Calculated properties

* Sn(NMe2)4 adsorbed on fluorinated β-Ga2O3(010), with 2.9 terminal F and 8.7 bridging F per nm², coverage 0.73 per nm², intact: r2SCAN+rVV10 (remark: the surface is metastable, as it has a lower form) shortest bond from adsorbate Sn to surface F 2.26 Å, shortest bond from adsorbate N to surface Ga 2.03 Å, largest change in Sn-N bond length on adsorption 0.151 Å, largest change in C-N bond length on adsorption 0.054 Å, largest change in C-H bond length on adsorption -0.013 Å
* a-InGaZnO₄, Ga atom (bonded to 5 O at 1.82 to 2.01 Å), defect-free, quenched sample 8: LAK on r2SCAN geometries (remark: such values missed their lab check; a learned potential made the glass) quadrupole coupling C_Q of ⁷¹Ga 29.2 MHz
* orthorhombic YF3 (space group Pnma), Sn on Y's site: r2SCAN with HSE06 band edges (remark: the carriers may be the host's own; a charge may not be stable; this method missed its lab check) lowest stable charge -3 e
* one Y atom on a free-standing pristine PtS₂ monolayer with the octahedral 1T structure: RPBE on r2SCAN+rVV10 geometries (remark: not checked against measurements) barrier to pass through the sheet from its deepest site 2.66 eV
* one K atom on free-standing monolayer 1H-MoS2 with Re in place of one Mo, where it lands, in a periodic sheet of 81 atoms: HSE06+rVV10 on r2SCAN+rVV10 geometries highest filled level relative to the vacuum (on the atom's side) -4.00 eV, lowest empty level relative to the vacuum (on the atom's side) -3.19 eV
* silicon-I, C on a lattice site next to a F interstitial defect, charge 0, spin 1/2, about Cs symmetry: PBEsol on HSE06 geometries (remark: this charge is never the stable one; probably depends on the cell's size) net spin on all the C atoms 0.03 electrons, net spin on all the F atoms 0.01 electrons, net spin on all the Si atoms 0.96 electrons
* hcp magnesium (space group P6₃/mmc, No. 194): r2SCAN + SOC (remark: not checked against measurements) ballistic conductance per area (across the (0001) plane) 0.712 ×10¹⁵ S/m², ballistic conductance per area (across the (10-10) plane) 0.685 ×10¹⁵ S/m², ballistic conductance per area (across the (11-20) plane) 0.697 ×10¹⁵ S/m², ballistic conductance per area (across the (10-11) plane) 0.709 ×10¹⁵ S/m², ballistic conductance per area (mean over all planes) 0.717 ×10¹⁵ S/m²
* O₂Si-back-bonded Si dangling bond near the SiO₂/Si(111) interface, 1.4 Å into the amorphous SiO2 from interface 1: HSE06 (remark: one site in one model; one charge is only metastable; this method missed its lab check) transition level above valence band of Si (0/-1) 1.63 eV
* the gas-phase reaction PH2(OSiMe3) → PH2 + OSiMe3: PBE0-D3(BJ) (remark: not checked against measurements) bond dissociation enthalpy at 298 K 370.7 kJ/mol, reaction entropy at 298 K and 1 bar 164 J/(mol K)
* the reaction N2* → 2 N* on Al/Co-terminated CoAl(110): r2SCAN+rVV10//rev-vdW-DF2 (remark: the same calculation in rev-vdW-DF2 missed its lab check; the slab's lower magnetic state isn't used) activation barrier from the adsorbed reactant 2.26 eV, energy of the transition state relative to the gas-phase reactant 1.19 eV
* alpha-quartz silica, Ga on the Si site next to S on the O site, charge +1, atom: Ga with 3 O at 1.75 to 2.06 Å and 1 S at 2.34 Å, part of the defect: HSE06 ΔSCF on r2SCAN geometries (remark: such values missed their lab check, which had only other elements) core-level Ga 2p binding-energy shift (relative to Ga on Si's site at charge -1) 3.26 eV
* tetragonal (P4mm) BaTiO₃(001) sandwiched between short-circuited Pt(001) electrodes, 17 cation planes thick, ending in BaO, at -1% biaxial strain, fcc Pt strained to fit the film, abrupt single-domain model: r2SCAN+rVV10 (remark: not checked against measurements) out-of-plane polarization in the film's middle as a share of the bulk's 109 %
* gas-phase ion-pair formation e⁻ + MoO2Cl2(py) → MoO2Cl(py)⁺ + Cl⁻ + e⁻, py: pyridine: PBE0-D3(BJ)//ωB97X-D3(BJ) (remark: not checked against measurements) thermochemical threshold energy at 0 K 6.62 eV
* zinc-blende InP (space group F-43m), Sb on In's site, charge +1, 1 unpaired electron, no free-carrier scattering, 1e20 defects/cm³: r2SCAN + T-matrix and Boltzmann transport (remark: this method missed its lab check on dopants that give free carriers; the defect's scattering is probably a little low; leaves out scattering by the defect's spin or reorientation) lattice thermal conductivity at 200 K 27.6 W/(m K), lattice thermal conductivity at 400 K 16.3 W/(m K), lattice thermal conductivity at 600 K 11.4 W/(m K)
* pristine W(110), reaction [C5H14NSi]* + Si2Cl6 → Cl* + [C5H14NSi]Si(SiCl3)Cl2* at a full inhibitor layer of (dimethylamino)trimethylsilane (bound by SiMe3(NMe2) → SiC5H14N* + ½ H2; 2.0 per nm²), 1.48 nm² cell, gas at 10 Pa: transition-state theory on optB88-vdW//r2SCAN+rVV10 (remark: not checked against measurements; an unconfirmed saddle; with estimated vibrations) log10 of the rate constant of the reaction from the adsorbed state in s⁻¹ (400 °C) 3.7
* a free-standing (010) film of 6 cation layers cut from polar orthorhombic (Pca21) HfO2, polar axis c, at +3% biaxial strain, bare: r2SCAN on r2SCAN+rVV10 geometries (remark: not checked against measurements) energy of the equally strained crystal that it was cut from relative to the bulk monoclinic (P21/c) phase without strain 120.4 meV per cation
* amorphous multicomponent oxide with In, Ga and Zn cations in a mole ratio of 2:1:2, O atom (bonded to 2 In and 2 Zn; 2.51 Å from the defect) at an O vacancy (charge +2; the missing O was bonded to 1 In, 1 Ga and 1 Zn; nearest metals Zn at 2.3 Å, Ga at 2.7 Å, In at 3.0 Å, In at 3.1 Å and Ga at 3.4 Å): HSE06 on r2SCAN geometries (remark: such values missed their lab check; a learned potential made the glass; the sign means little, as η is near 1) quadrupole coupling C_Q of ¹⁷O 2.48 MHz
* adsorbed Ni cluster of size n = 5 on Al(111), lowest flat-lying form: r2SCAN+rVV10 shortest Ni-Ni distance within the cluster 2.41 Å, shortest distance to a surface Al atom 2.23 Å, net Hirshfeld spin moment on the cluster 0.0 μB, adhesion energy against the free cluster frozen in this shape (positive if bound) 12.49 eV
* the gas-phase reaction AlCl2 → AlCl + Cl: CCSD(T)//PBE0-D3(BJ) (remark: not checked against measurements) bond dissociation enthalpy at 298 K 285.0 kJ/mol
* hexagonal GaLaZn (space group P6₃/mmc, No. 194), r2SCAN structure: PBEsol product ρλ of resistivity and mean free path (constant mean free path, along a) 24.7 ×10⁻¹⁶ Ω m², product ρλ of resistivity and mean free path (constant mean free path, along c) 45.0 ×10⁻¹⁶ Ω m², product ρλ of resistivity and mean free path (constant mean free path, from the conductivity's mean over directions) 29.1 ×10⁻¹⁶ Ω m²
* cubic rhodium (space group Fm-3m, No. 225), freestanding 1.1-nm-thick (111)-oriented thin film, 5 atomic layers, with 8 N atoms/nm² adsorbed in an ordered layer on the top face: RPBE on rescaled r2SCAN geometries (remark: functionals differ widely on its moments) largest atomic magnetic moment 0.00 μB
* H_i near the a-Al₂O₃/a-InGaZnO₄ interface, 0.5 Å into the amorphous InGaZnO4 from interface 1, bonded to 1 O at charge +1, bonded to 1 Ga + 1 Zn at charge -1: HISS (remark: one site in one model; a metastable level in HSE06; the same calculation in HSE06 missed its lab check) transition level above valence band of amorphous InGaZnO4 (0/-1) 2.40 eV
* H₂S(ads) on bare cubic-phase TaN(100), distorted, coverage 0.65 per nm², intact: RPBE (remark: the thin slab distorts; the surface is metastable, as it has a lower form; at best metastable, as a reacted form is lower in r2SCAN+rVV10) shortest bond from adsorbate S to surface Ta 2.73 Å
* the gas-phase dissociative electron attachment e⁻ + IO2 → IO + O⁻: PBE0-D3(BJ)//ωB97X-D3(BJ) (remark: not checked against measurements) thermochemical threshold energy at 0 K 0.96 eV